First-principles data

scandium orthoaluminate (ScAlO3) [R3c], (11-20) face, film 7.6 angstroms in thickness / DFT (PBEsol) / ionization potential: 6.59 eV
2H-gallium monosulfide, 2D form, 2L / r²SCAN+rVV10 / ionization potential: 6.25 eV [experiment: GaS (P63/mmc): ionisation energy = 6.5 eV]
In3PAsSb(100) surface [Imm2], film 4.4 angstroms in thickness / DFT (PBE) / ionization potential: 4.74 eV
Si3Ge2Sn(11-20) surface [P3m1], slab thickness 6.0 Å, H-passivated / DFT-LDA / ionization potential: 4.63 eV
CdZnNBr [R3m], (11-20) surface, 6.9 Å film / DFT (PBE) / ionization potential: 5.29 eV
Sb2Se2Te [R3m], 2D form, 2L / DFT-LDA (remark: doubtful) / ionization potential: 4.66 eV
HfSSe, sheet / PW91 / ionization potential: 5.88 eV
indium(III) antimonide-I(110) surface, film 4.7 angstroms in thickness / PBE+D3 / ionization potential: 4.64 eV [experiment: ionisation energy = 4.77 eV (single crystal, (110) face, 300 K, p-type, 5e14 cm-3, photoelectric emission)]
MgZnO2(10-10) surface [R-3m], film 3.5 angstroms in thickness / PBE+D3(BJ) / ionization potential: 5.45 eV
ZrTiP2Cl2 [Pm], 2D form, 2L / r²SCAN+rVV10 (remark: doubtful) / ionization potential: 6.72 eV
α-quartz germanium oxide(0001) surface, film 5.8 angstroms in thickness / DFT-LDA / ionization potential: 8.31 eV
Sb4Se3Te3(010) surface [C2/m], film 8.3 angstroms in thickness / DFT (PBEsol) / ionization potential: 4.92 eV
NaLiSiH6(110) surface [F-43m], film 5.0 angstroms in thickness / DFT (PBE) / ionization potential: 4.94 eV
zincblende gallium(III) arsenide(110) surface [F-43m], film 12.2 angstroms in thickness / DFT (PBEsol) / ionization potential: 4.91 eV [experiment: ionisation energy = 5.47 eV ((110) face, 300 K, photoelectric threshold)]
SnSSe [P63mc], sheet, 2 layers / DFT-LDA (remark: doubtful) / ionization potential: 6.76 eV
monoclinic InGaO3(100) surface [C2/m], film 12.7 angstroms in thickness / DFT (PBE) / ionization potential: 6.76 eV
LaSO(110) surface [Cmce], film 8.0 angstroms in thickness / HSE06@PBE / ionization potential: 4.38 eV
In2ClBr [Amm2], 2D form, 2L / vdW-DF-cx (remark: doubtful) / ionization potential: 4.40 eV
SnP2S6 [R3], 2D form, 1L / DFT-LDA / ionization potential: 6.37 eV
Si3Ge [Imm2], (010) surface, 12.9 Å film, hydrogen-capped / DFT (PBE) / ionization potential: 4.49 eV
Mg3Zn2O5(100) surface [C2/m], film 17.1 angstroms in thickness / DFT (PBE) / ionization potential: 3.80 eV
RbKBrI(110) surface [P4/mmm], film 14.1 angstroms in thickness / PBE+D3(BJ) / ionization potential: 5.76 eV
MgTaNbO6(100) surface [P-421m], film 7.1 angstroms in thickness / DFT (PBEsol) / ionization potential: 7.95 eV
2H-gallium(III) phosphide(11-20) surface, film 15.3 angstroms in thickness / optB88-vdW / ionization potential: 5.34 eV [experiment: GaP (F-43m): ionisation energy = 6.01 eV]